Calculated properties

Compound; Space group; System; Functional; Remark; Result
diamond-cubic Ge; Fd-3m; N on Ge's site next to interstitial O, net spin 1 μB at charge 0 and 0 μB at charge -1; HSE06 hybrid DFT; such values missed their lab check; "1D effective phonon energy ħΩ, charge 0, 0/-1 CCD 15 meV; structural relaxation energy of the q = -1 state from the atomic positions of the q = 0 state 0.31 eV; HR factor, q = -1, starting at the q = 0 geometry 22; 1D effective phonon energy ħΩ, charge -1, 0/-1 CCD 14 meV"
InGaZnO4; P2/m, monoclinic; In vacancy neighboring substitutional Mg on the Zn site, ordered cation arrangement, at the In site with 6 O nearest neighbours, mean distance 2.19 Å, net magnetization 1 μB in charge state 0 and 2 μB in charge state -1, metastable structure in charge state 0; DD-r²SCAN; "the same atoms are lower as another defect; may be a broken-symmetry spin state; the pair isn't bound at some charges; such values missed their lab check"; "1D effective phonon energy ħΩ, charge 0, 0/-1 CCD 20 meV; structural relaxation energy of the q = -1 state from the atomic positions of the q = 0 state 1.03 eV; HR factor, q = -1, starting at the q = 0 geometry 33; 1D effective phonon energy ħΩ, charge -1, 0/-1 CCD 26 meV; spectral width of the emission at T = 0 K (e⁻ capture, initial q = 0) 0.47 eV"
zircon-type ZrSiO4; -; substitutional Al on the Si site, spin magnetic moments of 2 and 1 μB in charge states +1 and 0, respectively; HSE06 hybrid DFT; "the same atoms are lower as another defect; such values missed their lab check"; "1D effective phonon energy ħΩ, charge +1, +1/0 CCD 34 meV; structural relaxation energy of the q = 0 state from the atomic positions of the q = +1 state 1.01 eV; HR factor, q = 0, starting at the q = +1 geometry 21; 1D effective phonon energy ħΩ, charge 0, +1/0 CCD 40 meV; spectral width of the emission at T = 0 K (e⁻ capture, initial q = +1) 0.47 eV"
cubic ZnTe; -; H interstitial, spin magnetic moments of 1 and 0 μB in charge states 0 and -1, respectively; HSE06 hybrid DFT; "one charge is never the lowest (negative U); one vibration describes it poorly; such values missed their lab check"; "1D effective phonon energy ħΩ, charge 0, 0/-1 CCD 17 meV; HR factor, q = -1, starting at the q = 0 geometry 84; 1D effective phonon energy ħΩ, charge -1, 0/-1 CCD 20 meV"
cubic In2O3; -; F interstitial, spin magnetic moments of 1 and 0 μB in charge states 0 and -1, respectively; r2SCAN meta-GGA; "one vibration describes it poorly; such values missed their lab check"; "1D effective phonon energy ħΩ, charge 0, 0/-1 CCD 17 meV; HR factor, q = -1, starting at the q = 0 geometry 53; 1D effective phonon energy ħΩ, charge -1, 0/-1 CCD 26 meV"
monoclinic Ga2O3; -; O vacancy neighboring substitutional Li on the Ga site, mean bond lengths 1.84 Å to the 4 O neighbours of the Ga site and 1.91 Å to the 3 Ga neighbours of the O site, net magnetization 2 μB at charge +2 and 1 μB at charge +1; r2SCAN meta-GGA; "one charge would lose its carrier to a band; such values missed their lab check"; "1D effective phonon energy ħΩ, charge +2, +2/+1 CCD 30 meV; structural relaxation energy of the q = +1 state from the atomic positions of the q = +2 state 0.81 eV; HR factor, q = +1, starting at the q = +2 geometry 19; 1D effective phonon energy ħΩ, charge +1, +2/+1 CCD 34 meV; spectral width of the emission at T = 0 K (e⁻ capture, initial q = +2) 0.44 eV"
ZB GaAs; -; H interstitial neighboring Ga on the As site, spin magnetic moments of 1 and 0 μB in charge states 0 and -1, respectively; r2SCAN meta-GGA; such values missed their lab check; "1D effective phonon energy ħΩ, charge 0, 0/-1 CCD 15 meV; structural relaxation energy of the q = -1 state from the atomic positions of the q = 0 state 0.18 eV; HR factor, q = -1, starting at the q = 0 geometry 9.4; 1D effective phonon energy ħΩ, charge -1, 0/-1 CCD 19 meV; spectral width of the emission at T = 0 K (e⁻ capture, initial q = 0) 0.15 eV"
fluorite CaF2; -; substitutional Na on the Ca site, spin magnetic moments of 2 and 1 μB in charge states +1 and 0, respectively; HSE06 hybrid DFT; such values missed their lab check; "1D effective phonon energy ħΩ, charge +1, +1/0 CCD 41 meV; structural relaxation energy of the q = 0 state from the atomic positions of the q = +1 state 3.02 eV; HR factor, q = 0, starting at the q = +1 geometry 83; 1D effective phonon energy ħΩ, charge 0, +1/0 CCD 34 meV"
rock salt MgO; -; Mg vacancy, spin magnetic moments of 1 and 0 μB in charge states -1 and -2, respectively; r2SCAN meta-GGA; "less sure for a partly filled level; such values missed their lab check"; "1D effective phonon energy ħΩ, charge -1, -1/-2 CCD 60 meV; structural relaxation energy of the q = -2 state from the atomic positions of the q = -1 state 0.57 eV; HR factor, q = -2, starting at the q = -1 geometry 6.8; 1D effective phonon energy ħΩ, charge -2, -1/-2 CCD 72 meV; spectral width of the emission at T = 0 K (e⁻ capture, initial q = -1) 0.53 eV"
m-HfO2; -; substitutional Lu on the Hf site neighboring substitutional In on the Hf site, N↑ − N↓ equivalent to 1 μB at q = -1 and 0 μB at q = -2, higher-lying local minimum at q = -1; DD-r²SCAN; "one charge is never the lowest (negative U); the pair isn't bound at some charges; such values missed their lab check"; "1D effective phonon energy ħΩ, charge -1, -1/-2 CCD 25 meV; structural relaxation energy of the q = -2 state from the atomic positions of the q = -1 state 1.37 eV; HR factor, q = -2, starting at the q = -1 geometry 43; 1D effective phonon energy ħΩ, charge -2, -1/-2 CCD 28 meV; spectral width of the emission at T = 0 K (e⁻ capture, initial q = -1) 0.54 eV"
rutile SnO2; P42/mnm, tetragonal; substitutional Ca on the Sn site, spin magnetic moments of 3 and 2 μB in charge states +1 and 0, respectively; HSE06 hybrid DFT; "the spin is unsure; such values missed their lab check"; "1D effective phonon energy ħΩ, charge +1, +1/0 CCD 26 meV; structural relaxation energy of the q = 0 state from the atomic positions of the q = +1 state 1.17 eV; HR factor, q = 0, starting at the q = +1 geometry 32; 1D effective phonon energy ħΩ, charge 0, +1/0 CCD 31 meV"
hexagonal La2O3; -; substitutional N on the O site, N↑ − N↓ equivalent to 1 μB at q = +6 and 0 μB at q = +5, higher-lying local minimum at q = +5; r2SCAN meta-GGA; "it has rearranged away from the named sites; one charge is never the lowest (negative U); an unsure charge correction; one charge would lose its carrier to a band; one vibration describes it poorly; such values missed their lab check"; "1D effective phonon energy ħΩ, charge +6, +6/+5 CCD 54 meV; HR factor, q = +5, starting at the q = +6 geometry 100; 1D effective phonon energy ħΩ, charge +5, +6/+5 CCD 17 meV; spectral width of the emission at T = 0 K (e⁻ capture, initial q = +6) 0.41 eV"